DFT results

HfZrO<sub>4</sub> (#14), (010)-oriented surface
functional: r2SCAN+rVV10
γ<sub>surf</sub>: 1.63 J/m2

CuInSnSe<sub>4</sub> (#82), (101)-oriented surface
functional: r2SCAN+rVV10
remark: may be polar
γ<sub>surf</sub>: 0.59 J/m2

Y<sub>8</sub>MnSc<sub>18</sub>N<sub>27</sub> (#12), (20-1)-oriented surface
functional: r2SCAN
remark: may be polar
γ<sub>surf</sub>: 1.68 J/m2

ZrP2S7 (Fddd), (100) surface
functional: r2SCAN+rVV10
γ<sub>surf</sub>: 0.27 J/m2

Sm<sub>2</sub>Fe<sub>15</sub>Co<sub>2</sub> (#8), (310)-oriented surface
functional: r2SCAN
γ<sub>surf</sub>: 1.99 J/m2

HfNbB<sub>2</sub> (#38), (015)-oriented surface
functional: r2SCAN+rVV10
γ<sub>surf</sub>: 3.30 J/m2

Fe3Ni3B2 (P21), (11-1) surface
functional: r2SCAN
γ<sub>surf</sub>: 2.48 J/m2

La<sub>5</sub>Ge<sub>2</sub>C<sub>2</sub> (#55), (120)-oriented surface
functional: r2SCAN+rVV10
γ<sub>surf</sub>: 1.09 J/m2

Ca<sub>23</sub>ZnTi<sub>4</sub>O<sub>32</sub> (#65), (110)-oriented surface
functional: r2SCAN
γ<sub>surf</sub>: 0.71 J/m2

CdZn3Se4 (I-42m), (110) surface
functional: r2SCAN+rVV10
γ<sub>surf</sub>: 0.53 J/m2

Cs<sub>3</sub>AgSe<sub>2</sub> (#167), (10-10)-oriented surface
functional: r2SCAN+rVV10
γ<sub>surf</sub>: 0.32 J/m2

Y<sub>3</sub>GaN (#221), (110)-oriented surface
functional: r2SCAN+rVV10
γ<sub>surf</sub>: 1.50 J/m2

BaCaSn<sub>2</sub> (#63), (041)-oriented surface
functional: r2SCAN
γ<sub>surf</sub>: 0.49 J/m2

ZrMoO<sub>4</sub> (#141), (213)-oriented surface
functional: r2SCAN+U+rVV10
γ<sub>surf</sub>: 1.57 J/m2

Ba7SrTi8O24 (I4mm), (100) surface
functional: r2SCAN
γ<sub>surf</sub>: 1.20 J/m2

Zr4O5N2 (I4cm), (211) surface
functional: r2SCAN
γ<sub>surf</sub>: 1.74 J/m2

GdRu4Sn4Sb2 (I-42m), (110) surface
functional: r2SCAN
γ<sub>surf</sub>: 1.36 J/m2

Mg<sub>15</sub>PtS<sub>16</sub> (#229), (100)-oriented surface
functional: r2SCAN
γ<sub>surf</sub>: 0.47 J/m2

YCoAl<sub>2</sub> (#63), (041)-oriented surface, spin polarization neglected
functional: r2SCAN+rVV10
γ<sub>surf</sub>: 1.68 J/m2

Sr2LaBiO6 (P21/c), (111) surface
functional: r2SCAN
γ<sub>surf</sub>: 0.97 J/m2

Pt5SnP (P4/mmm), (113) surface
functional: r2SCAN
γ<sub>surf</sub>: 1.19 J/m2

Ga<sub>5</sub>As<sub>3</sub>Te<sub>3</sub> (#8), (110)-oriented surface
functional: r2SCAN
remark: may be polar
γ<sub>surf</sub>: 0.56 J/m2

LuB<sub>12</sub> (#225), (111)-oriented surface
functional: r2SCAN
γ<sub>surf</sub>: 3.11 J/m2

SmMn<sub>2</sub>Si<sub>2</sub> (#139), (116)-oriented surface
functional: r2SCAN
γ<sub>surf</sub>: 1.41 J/m2

La<sub>3</sub>Ni<sub>4</sub>Si<sub>4</sub> (#71), (114)-oriented surface, spin polarization neglected
functional: PBEsol
γ<sub>surf</sub>: 1.24 J/m2

Ti2V4O9 (P-3c1), (01-11) surface
functional: r2SCAN
γ<sub>surf</sub>: 1.66 J/m2

NiSiO<sub>3</sub> (#15), (100)-oriented surface
functional: r2SCAN
γ<sub>surf</sub>: 1.20 J/m2

CdZn<sub>15</sub>Si<sub>8</sub>O<sub>32</sub> (#1), (121)-oriented surface
functional: r2SCAN
γ<sub>surf</sub>: 0.81 J/m2

Zr<sub>8</sub>Ga<sub>4</sub>CN<sub>3</sub> (#164), (01-11)-oriented surface
functional: r2SCAN
γ<sub>surf</sub>: 1.76 J/m2

Heusler Ni2NbGa (Fm-3m), (311) surface, no spin
functional: r2SCAN
γ<sub>surf</sub>: 2.21 J/m2

CuAu<sub>7</sub> (#225), (111)-oriented surface
functional: r2SCAN
γ<sub>surf</sub>: 0.91 J/m2

ZnRuO4 (Cmmm), (130) surface
functional: r2SCAN
γ<sub>surf</sub>: 0.79 J/m2